compound; space group; theory; mean screening shift of the Ni 2p3/2 core level [eV]
LaNiSb (lanthanum nickel antimonide); P63/mmc; DFT-r2SCAN; 0.00